an extra Sr atom in organosilicate glass (SiCOH) whose bridges are one-quarter CH₂ (charge +2, mean over cells) was studied in r2SCAN (remark: the glass is a bond-switching model), where its Bader charge of Sr (at the transition state of migration) equals 1.71 e, its net spin moment (at the transition state of migration) equals 0 μB, its distance from Sr to its nearest atom (at the transition state of migration) equals 2.40 Å and its strain energy of the glass (at the transition state of migration) equals 1.73 eV.